First-principles data

[derived from AMSET without the carriers' screening of phonons (r²SCAN's bands fitted to HSE06's, with spin-orbit coupling), and from the phonons' Boltzmann equation (r²SCAN+rVV10)] In₂Te₂S [Imm2]: figure of merit zT at 600 K and optimal electron doping, with κ_l scaled from its 300 K value = 0.268
[derived from AMSET without the carriers' screening of phonons (r²SCAN's bands fitted to HSE06's, with spin-orbit coupling), and from the phonons' Boltzmann equation (r²SCAN+rVV10)] sodium lutetium telluride (NaLuTe₂) [R3̄m]: figure of merit zT at 600 K and optimal electron doping, with κ_l scaled from its 300 K value = 0.491
[derived from AMSET without the carriers' screening of phonons (r²SCAN's bands fitted to HSE06's, with spin-orbit coupling), and from the phonons' Boltzmann equation (r²SCAN+rVV10)] CaAl2P2 [P63/mmc]: figure of merit zT at 600 K and optimal electron doping, with κ_l scaled from its 300 K value = 0.225
[derived from AMSET without the carriers' screening of phonons (r²SCAN's bands fitted to HSE06's, with spin-orbit coupling), and from the phonons' Boltzmann equation (r²SCAN)] magnesium zinc telluride (Mg₂ZnTe₃) [Cc]: figure of merit zT at 600 K and optimal electron doping, with κ_l scaled from its 300 K value = 0.0498
[derived from AMSET without the carriers' screening of phonons (r²SCAN's bands fitted to HSE06's, with spin-orbit coupling), and from the phonons' Boltzmann equation (r²SCAN+rVV10)] MgCd3Te4 [Amm2]: figure of merit zT at 600 K and optimal electron doping, with κ_l scaled from its 300 K value = 0.142
[derived from AMSET without the carriers' screening of phonons (r²SCAN's bands fitted to HSE06's, with spin-orbit coupling), and from the phonons' Boltzmann equation (r²SCAN+rVV10)] magnesium cadmium telluride (Mg₂CdTe₃) [Cc]: figure of merit zT at 600 K and optimal electron doping, with κ_l scaled from its 300 K value = 0.106
[derived from AMSET without the carriers' screening of phonons (r²SCAN's bands fitted to HSE06's, with spin-orbit coupling), and from the phonons' Boltzmann equation (r²SCAN+U)] calcium nickel oxide (Ca₂Ni₃O₈) [C2/m]: figure of merit zT at 600 K and optimal electron doping, with κ_l scaled from its 300 K value = 0.0435
[derived from AMSET without the carriers' screening of phonons (r²SCAN's bands fitted to HSE06's, with spin-orbit coupling), and from the phonons' Boltzmann equation (r²SCAN+rVV10)] ordered Hg₀.₅Zn₀.₅Se₀.₅S₀.₅ [R3m]: figure of merit zT at 600 K and optimal electron doping, with κ_l scaled from its 300 K value = 0.26
[derived from AMSET without the carriers' screening of phonons (r²SCAN's bands fitted to HSE06's, with spin-orbit coupling), and from the phonons' Boltzmann equation (r²SCAN+rVV10)] Cd4Te3S [Pmm2]: figure of merit zT at 600 K and optimal electron doping, with κ_l scaled from its 300 K value = 0.158
[derived from AMSET without the carriers' screening of phonons (r²SCAN's bands fitted to HSE06's, with spin-orbit coupling), and from the phonons' Boltzmann equation (r²SCAN)] Zn2GeSiN4 [P21]: figure of merit zT at 600 K and optimal electron doping, with κ_l scaled from its 300 K value = 0.0089
[derived from AMSET without the carriers' screening of phonons (r²SCAN's bands fitted to HSE06's, with spin-orbit coupling), and from the phonons' Boltzmann equation (r²SCAN)] Na₂MgSiO₄ [Pc]: figure of merit zT at 600 K and optimal electron doping, with κ_l scaled from its 300 K value = 0.027
[derived from AMSET without the carriers' screening of phonons (r²SCAN's bands fitted to HSE06's, with spin-orbit coupling), and from the phonons' Boltzmann equation (r²SCAN+rVV10)] ordered Mg₀.₂Zn₀.₈S [I4̄], temperature: 300: figure of merit zT at 600 K and optimal electron doping, with κ_l scaled from its 300 K value = 0.0217